We ran r2SCAN on HSE06 geometries on Hf on Ga's site in zinc-blende GaP (F-43m) (charge 0, spin 1/2, about D2 symmetry, nucleus: P with 3 Ga at 2.35 to 2.36 Å and 1 Hf at 2.49 Å, 2.49 Å from the atom with the most spin, mean of 4 alike) (remark: the isotropic part lacks core polarization) and found that its isotropic ³¹P hyperfine coupling a is -43.6 MHz and its axial ³¹P hyperfine coupling b (A∥ = a + 2b) is 1.66 MHz.